formula; space group; system; method; remark; result
diamond cubic Si; Fd-3m; vacancy of Si next to interstitial Li, net spin 3 μB at charge 0 and 2 μB at charge -1; r²SCAN; "the spin is unsure; such values missed their lab check"; "emission bandwidth at 0 K for electron capture by a center of charge 0 0.05 eV; 0 K emission peak width (FWHM) for capture of a VBM hole by the -1 charge state 0.12 eV"
zinc-blende gallium monoarsenide; -; Ga vacancy, overall spin moment 2 μB when the defect charge is -1, 1 μB when it is -2; r²SCAN; such values missed their lab check; 0 K emission peak width (FWHM) for capture of a VBM hole by the -2 charge state 0.08 eV
4H-carborundum; -; vacancy–Mg defect pair (V_C–Mg_Si), C at the h site, Si at the k site, total moment 1 μB for q = -1 and 0 μB for q = -2, metastable geometry for q = -1; DD-r2SCAN; such values missed their lab check; 0 K emission peak width (FWHM) for capture of a VBM hole by the -2 charge state 0.41 eV
β-trisilicon tetranitride; -; Sb substituting for N, 3-coordinate N site, mean N–Si bond length 1.74 Å, spin-only moments 1 μB (charge -3) and 0 μB (charge -4); r²SCAN; "it has rearranged away from the named sites; one charge is never the lowest (negative U); an unsure charge correction; such values missed their lab check"; 0 K emission peak width (FWHM) for capture of a VBM hole by the -4 charge state 0.45 eV
monoclinic HfO2; P21/c; As on O's site, on the O site with 4 Hf neighbours at a mean 2.20 Å, net spin 1 μB at charge +4 and 0 μB at charge +3; DD-r2SCAN; "it has rearranged away from the named sites; one charge is never the lowest (negative U); an unsure charge correction; the host also self-traps holes; such values missed their lab check"; 0 K emission peak width (FWHM) for capture of a VBM hole by the +3 charge state 0.48 eV
zinc-blende SiGe; F-43m; Pt on Si's site, an ordered alloy, net spin 2 μB at charge 0 and 1 μB at charge -1; HISS; "the same atoms are lower as another defect; the spin is unsure; a lower electronic state was found; such values missed their lab check"; "emission bandwidth at 0 K for electron capture by a center of charge 0 0.10 eV; 0 K emission peak width (FWHM) for capture of a VBM hole by the -1 charge state 0.11 eV"
cubic C (carbon); Fd-3m; substitutional Ni, overall spin moment 2 μB when the defect charge is 0, 3 μB when it is -1; HSE; "the spin is unsure; such values missed their lab check"; "emission bandwidth at 0 K for electron capture by a center of charge 0 0.24 eV; 0 K emission peak width (FWHM) for capture of a VBM hole by the -1 charge state 0.22 eV"
wurtzite aluminium nitride; P63mc; N vacancy, overall spin moment 0 μB when the defect charge is +3, 1 μB when it is +2; r²SCAN; such values missed their lab check; emission bandwidth at 0 K for electron capture by a center of charge +3 0.57 eV
wurtzite GaN; P63mc; Ag on Ga's site, net spin 2 μB at charge 0 and 1 μB at charge -1; DD-r2SCAN; such values missed their lab check; "emission bandwidth at 0 K for electron capture by a center of charge 0 0.36 eV; 0 K emission peak width (FWHM) for capture of a VBM hole by the -1 charge state 0.34 eV"
CuAu-type InGaAs2; -; Ir substituting for Ga, overall spin moment 1 μB when the defect charge is +1, 2 μB when it is 0; r²SCAN; "the spin is unsure; one charge would lose its carrier to a band; such values missed their lab check"; 0 K emission peak width (FWHM) for capture of a VBM hole by the 0 charge state 0.09 eV
rutile (titanium(IV) oxide); -; Ag substituting for Ti, net spin moment: 1 μB for charge 0, 0 μB for charge -1, metastable defect configuration for charge 0; r²SCAN; "the spin is unsure; depends on the cell's size; such values missed their lab check"; emission bandwidth at 0 K for electron capture by a center of charge 0 0.51 eV
monoclinic zirconium(IV) oxide; -; Cr substituting for Zr, overall spin moment 2 μB when the defect charge is 0, 3 μB when it is -1; HSE; such values missed their lab check; emission bandwidth at 0 K for electron capture by a center of charge 0 0.65 eV
diamond-cubic germanium; Fd-3m; Ge vacancy, net spin moment: 1 μB for charge -1, 2 μB for charge -2, metastable defect configuration for charge -1; HISS; "the spin is unsure; such values missed their lab check"; "emission bandwidth at 0 K for electron capture by a center of charge -1 0.06 eV; 0 K emission peak width (FWHM) for capture of a VBM hole by the -2 charge state 0.08 eV"
orthorhombic Si2N2O (disilicon dinitride oxide); Cmc21; N vacancy, overall spin moment 1 μB when the defect charge is 0, 0 μB when it is -1; HISS; "the same atoms are lower as another defect; such values missed their lab check"; "emission bandwidth at 0 K for electron capture by a center of charge 0 0.67 eV; 0 K emission peak width (FWHM) for capture of a VBM hole by the -1 charge state 0.66 eV"
α-quartz silicon(IV) oxide; P3221; Ir substituting for Si, net spin moment: 3 μB for charge 0, 2 μB for charge -1, metastable defect configuration for charge -1; HSE; such values missed their lab check; "emission bandwidth at 0 K for electron capture by a center of charge 0 0.54 eV; 0 K emission peak width (FWHM) for capture of a VBM hole by the -1 charge state 0.55 eV"
beta-Ga2O3; C2/m; interstitial C, net spin 1 μB at charge +1 and 0 μB at charge 0, in a metastable form at charge +1; r²SCAN; "one charge is never the lowest (negative U); the host also self-traps holes; such values missed their lab check"; 0 K emission peak width (FWHM) for capture of a VBM hole by the 0 charge state 0.53 eV
monoclinic InGaZnO4 (indium gallium zinc oxide); P2/m; H–vacancy defect pair (H_i–V_Ga), cation-ordered cell, M = 0 μB at charge 0, M = 1 μB at charge -1, metastable structure in charge state 0; HSE; "one charge is never the lowest (negative U); a lower electronic state was found; one charge would lose its carrier to a band; such values missed their lab check"; emission bandwidth at 0 K for electron capture by a center of charge 0 0.33 eV